With B3LYP-D4/C-PCM, we obtain for the second transition state in the aqueous cleavage of the Si-O bond of SiF3-OSn(OH)3 (a cluster model of a silicate of Sn) by HF2⁻ (3 further explicit waters, etchant at 1 mol/L, associative path; at this point: 2 H transfers) a Si–O(leaving group) distance of 1.662 Å and an absolute value of the imaginary frequency of 664 cm⁻¹.
Calculations on sulfur-doped GaSb (F-43m) with a dopant concentration of 2.7×10²⁰ atoms/cm³ (1.56% of the antimony replaced) (periodic array of neutral dopants, at the undoped r2SCAN+rVV10 lattice, no spin-orbit coupling) with TASK on r²SCAN geometries (remark: the same calculation in HSE06 missed its lab check) yield a calculated bandgap shift of the undoped host with the same number of added electrons and a uniform compensating background of -0.001 eV.
With transition-state theory on rev-vdW-DF2 on r²SCAN+rVV10 geometries, we obtain for one NO molecule in porous organosilicate glass (SiCOH) with two methyl groups to three Si (modelled as Si27C18O45H54) (remark: not checked against measurements; the glass is a bond-switching model; the search can miss sites where the gas takes an electron or reacts; uncertain by an order of magnitude or more; a real film may be far more permeable; in some cells the top is approximate, as no saddle converged, or a lower path may be missing) a log₁₀[P/(mol m⁻¹ s⁻¹ Pa⁻¹)] for the dilute gas at 25 °C, 5-cell median of -11.3, a log₁₀[P/(mol m⁻¹ s⁻¹ Pa⁻¹)] for the dilute gas at 200 °C, 5-cell median of -11.9 and a log₁₀[P/(mol m⁻¹ s⁻¹ Pa⁻¹)] for the dilute gas at 400 °C, 5-cell median of -12.1.
Calculations on a recoiling Ga atom in GaN in P63mc (wurtzite structure, bonded to 4 N, 192-atom cell at 0 K, kicked about 3° off [11-20], 33° from pointing at a bonded neighbour, on a line that passes 0.2 Å from the Ga atom 3.2 Å ahead, one trajectory after a recoil of 74 eV) with r²SCAN molecular dynamics (remark: the pseudopotentials are a few % off in the closest collision) yield a kinetic energy of the primary knock-on atom at 5.51 fs of 65.95 eV, a kinetic energy of the primary knock-on atom at 7.94 fs of 58.43 eV, a kinetic energy of the primary knock-on atom at 11.37 fs of 48.97 eV, a kinetic energy of the primary knock-on atom at 17.04 fs of 21.61 eV, a kinetic energy of the primary knock-on atom at 25.77 fs of 3.94 eV and a kinetic energy of the primary knock-on atom at 38.92 fs of 2.72 eV.
With HSE06-D3(BJ)//r²SCAN+rVV10, we obtain for a neutral Sb atom on Ge's site in Ge(110):Cl (1.36 nm² cell) (remark: r2SCAN+rVV10 missed its lab check; includes the strain of a crowded layer; its electronic state is in doubt) a total-energy difference E_surface layer − E_6th layer of -0.57 eV, an E(layer 2) − E(layer 6) of -0.45 eV, an E_seg(6→3), negative = favourable of -0.06 eV, a segregation energy from the sixth to the fourth atomic layer, negative if favourable of -0.05 eV and a segregation energy from layer 6 to the outermost layer, with the receiving site's Cl lost to the gas phase as ½ Cl2 (negative values favour segregation) of -0.40 eV.
Calculations on a Ti_Mg center in rock salt magnesium monoxide (charge 0, spin 1, about C2h symmetry) with r²SCAN on HSE06 geometries yield a total magnesium spin population of 0.06 electrons, a total oxygen spin population of 0.27 electrons and a total titanium spin population of 1.67 electrons.
With HSE, we obtain for the N_O-V_O complex in α-aluminum(III) oxide in R-3c, #167 (net spin 0 μB at charge +3 and 1 μB at charge +2, in a metastable form at charge +3) a (3+/2+) level relative to the valence band maximum of 0.83 eV and a (3+/2+) level's depth below the conduction band minimum of 7.29 eV.
With RPBE//r²SCAN+rVV10, we obtain for the reaction O-MoCl4* + MeOH → O-MoCl3(OMe)* + HCl (co-reactant's ligand exchange; following O-H* + MoCl5 → O-MoCl4* + HCl; the grafted Mo is bonded to one O of the surface) on α-cristobalite SiO2(101) surface with a single-silanol density of 4.9 nm⁻² (1.63 nm² cell) (remark: r2SCAN+rVV10 missed its lab check on barriers; the path ends above the lowest product, and the step's own rise may be far lower; the saddle may be that of another motion) an overall reaction barrier, maximum energy rise from any state to a subsequent state, including product desorption of 0.67 eV.
With PBEsol (partly with r²SCAN force constants) + T-matrix and Boltzmann transport, we obtain for a Rh_Ga center in monoclinic gallium sesquioxide (octahedral Ga site, neutral, 1e20 defects/cm³) (remark: the same calculation in r2SCAN missed its lab check; the longest shear waves are probably too slow) a mean phonon-defect scattering rate τ⁻¹ at 1 THz from the force-constant perturbation VK alone of 0.10 ns⁻¹.
With HSE, we obtain for Ba on Hf's site next to N on O's site in monoclinic HfO2 in P21/c (charge +2, spin 1/2, on the O site with 3 Hf at a mean 2.08 Å, about C1 symmetry, nucleus: O with 1 N at 1.34 Å, 2 Hf at 2.11 to 2.53 Å and 1 Ba at 2.46 Å, 1.34 Å from the atom with the most spin) a local p-channel spin population (PAW-sphere projection) of 0.104 electrons.
Calculations on cubic AlAs (aluminium arsenide) in F-43m, #216 (under a constant hydrostatic pressure of 4 GPa, in tension along [100], other stresses relaxed, stress and strain counted from the hydrostatic state) with GGA-PBEsol yield a true stress σ at a tensile strain of 15% of 14.1 GPa, a true stress σ at a tensile strain of 17.5% of 16.7 GPa, a true stress σ at a tensile strain of 20% of 19.3 GPa, a true stress σ at a tensile strain of 22.5% of 21.5 GPa and a true stress σ at a tensile strain of 25% of 23.3 GPa.
With RPBE//rev-vdW-DF2, we obtain for Zn(C2H5)2 adsorbed on the Ru(0001) surface precovered with 4.9 × 10^14 C2H5/cm² (1.02 nm² cell) (remark: the same calculation in rev-vdW-DF2 missed its lab check on clean surfaces; an adsorbed state may be short-lived; the layer has a lower arrangement that the search missed; the search may have missed a lower arrangement of the layer) a ΔE_ads (negative for stable adsorption) of 0.89 eV.
With TASK, we obtain for interstitial O near the interface of amorphous HfO2 on amorphous SiO2 (5.3 Å into the amorphous HfO2 from interface 1, bonded to 2 O at charge +2, bonded to 3 Hf at charge -2) (remark: one site in one model; the defect moves or rebonds away from this site; not converged with the cell's size; the same calculation in HSE06 missed its lab check) an effective correlation energy U for defect charge q = +1 of 0.10 eV, an effective correlation energy U for defect charge q = 0 of 1.18 eV and an effective correlation energy U for defect charge q = -1 of -0.95 eV.
With harmonic transition-state theory on optB88-vdW//rev-vdW-DF2, we obtain for the reaction ScI3* + Al* → ScI2* + AlI* on Al/Sc-terminated Al3Sc(111) precovered with 16.4 Al per nm² (1.16 nm² cell) (remark: the same calculation in rev-vdW-DF2 missed its lab check on clean surfaces' barriers; the surface itself rearranges; the layer rearranges into a lower form than its reference; an adsorbed state may be short-lived; a lower minimum lies just before the saddle; may be too fast, as any rise to the separated fragments isn't counted) a log10 of the forward rate constant in s⁻¹ at 200 °C, per site at unit coverages of 8.2, a log10 of the forward rate constant in s⁻¹ at 300 °C, per site at unit coverages of 9.0 and a log10 of the forward rate constant in s⁻¹ at 400 °C, per site at unit coverages of 9.5.
Calculations on an O atom (bonded to 1 Ga and 3 Zn; 3.20 Å from the defect) at an O vacancy with one H 3.6 Å away (charge -1; as H on metal; the missing O was bonded to 4 Zn; the metals nearest to the vacant site are Zn at 1.6 Å, In at 1.6 Å, Zn at 1.9 Å, Zn at 3.3 Å and Zn at 3.5 Å) in amorphous mixed oxide of indium, gallium and zinc in the atomic proportions 1:3:6 with r²SCAN (remark: such values missed their lab check; a learned potential made the glass; metals trap two of the electrons, and in HSE06 such forms are almost never as stable as charge +1) yield a ¹⁷O quadrupole coupling C_Q (eQV_zz/h) of 3.34 MHz and a η (EFG) of 0.61.
Calculations on Ge at the coincidence-site interface formed by Ru(0001) and low (α) quartz SiO2(0001) with O termination (one solute atom per 0.82 nm², matched at 13:4 surface cells, rotated by 13.9°, SiO2 strained by -0.9% and -0.9%) with r²SCAN (remark: not checked against measurements; an idealized interface, with no sites tried inside the SiO2) yield a min E_seg vs. substitutional solute in bulk Ru (E_seg < 0: segregation favored) of -1.12 eV.
With rev-vdW-DF2, we obtain for the reaction CCC* → C2* + C* on Co/Si-terminated CoSi2(110) (remark: not checked against measurements) a ΔE of reaction with adsorbates at infinite separation of 0.55 eV.
With HSE06 ΔSCF, we obtain for a Si atom (bonded to 1 F at 1.60 Å, 1 O at 1.64 Å and 2 Si at 2.33 Å; bonded to the added F; 0.6 Å into the Si from the Si/SiO2 interface at the channel's upper face) at a Si dangling bond (backed by two Si and one O) with added F (charge 0; 0.1 Å into the amorphous SiO2 from the Si/SiO2 interface at the channel's upper face) in a stack of La-doped HfO2/SiO2/Si(001) (remark: atoms' shifts narrowly missed their lab check; one small model of the interface; the frozen core made Si's shifts 12% too large in test molecules) a Si 2p core-level shift relative to the same atom in the defect-free structure of 0.87 eV.
With rev-vdW-DF2, we obtain for the reaction AlH3(N(CH3)3)* → AlH2(N(CH3)3)* + H* on Ir(111) precovered with 3.1 acac per nm² (1.61 nm² cell, acac: acetylacetonate) (remark: this method missed its lab check on clean surfaces' barriers; the layer has a lower arrangement that the search missed; the layer rearranges into a higher form than its reference, and a lower one may exist; the search may have missed a lower arrangement of the layer; the clean surface's cell may differ in width) a ΔΔE_TS (covered − clean, each vs. gas phase) of 1.13 eV.
Calculations on N adsorbed on the clean m-WO3(001) surface (coverage 0.92 per nm²) with RPBE-D3//r²SCAN+rVV10 (remark: not checked against measurements; at best metastable, as a reacted form is lower in r2SCAN+rVV10) yield a binding energy to the surface (negative if bound) of -1.80 eV and a binding energy relative to ½ N2 (negative = more stable than ½ N2) of 3.26 eV.
Calculations on an O atom (bonded to 3 Ga; 2.96 Å from the defect) at an O vacancy (charge 0; the missing O was bonded to 1 Ga and 2 Zn; nearest metals Ga at 1.5 Å, Zn at 1.6 Å, Zn at 1.7 Å, Zn at 3.5 Å and Zn at 3.6 Å) in Ga-Zn-O in the amorphous phase (Ga:Zn at. ratio 1:1) with r²SCAN (remark: not checked against measurements; a learned potential made the glass; with the core hole its sign may differ) yield an initial-state chemical shift of the O 1s binding energy from its mean in the defect-free film of 0.06 eV and a defect-induced initial-state shift in the O 1s binding energy of the same atom of -0.09 eV.
With LDA + Kubo-Greenwood on PBEsol geometries, we obtain for random substitution of rhodium by bromine in cubic Rh (elemental rhodium) in Fm-3m, #225 (2.9 per 100 lattice sites, atoms at rest, averaged over directions) a residual (zero-temperature) resistivity of 12.0 micro-ohm cm and a residual resistivity per unit defect concentration of 4.2 μΩ cm per % of sites.
With HSE, we obtain for the N_O-V_Y complex in cubic yttrium sesquioxide (charge -1, spin 1/2, on the Y site with 6 O at a mean 2.28 Å, about C1 symmetry, nucleus: O with 4 Y at 2.26 to 2.34 Å, 2.89 Å from the atom with the most spin) (remark: this charge is never the stable one) a ¹⁷O principal hyperfine coupling constant (smallest in magnitude) of -3.16 MHz, an intermediate-magnitude principal value of the ¹⁷O hyperfine tensor of -3.20 MHz, a largest-magnitude principal value of the ¹⁷O hyperfine tensor of -14.0 MHz and a core-polarization contribution to the ¹⁷O isotropic hyperfine coupling constant of 2.80 MHz.
With r²SCAN on r²SCAN+rVV10 geometries, we obtain for a surface Zr atom (bonded to 6 O, and to Cl of the adsorbate; 1.3 Å below the adsorbate-free surface's top heavy atom; one of 2 alike) beside intact adsorbed BCl3 on clean m-ZrO2(-111) (coverage 0.75 per nm²) a Zr Bader charge (ground state) of 2.63 e, a Bader charge of Zr with the core hole (hole charge included) of 2.66 e and an initial-state ΔBE(Zr 3d5/2) range across like atoms (max − min) of 0.06 eV.